{"compound": "HF₂⁻-induced splitting of Zr(OH)₃-OZr(OH)₃ (ZrO₂ model cluster) at its Zr–O bond under aqueous conditions", "system": "with 2 more explicit water molecules and 1 mol dm⁻³ etchant, entering group attaches to the metal first, not the most favourable route found", "method": "ωB97M-V/SMD//B3LYP-D4", "remark": "this method missed its lab check; the metal has fewer neighbors than in many solids, so may react far more easily than its film; the metal may hold too few waters; ωB97M-V's barriers on metals are below measured ones; forms with a further bridge, which can be much lower, were left out", "Gibbs free energy barrier at 25 °C (largest rise from the reactants or any preceding minimum) [kJ mol⁻¹]": 65.5}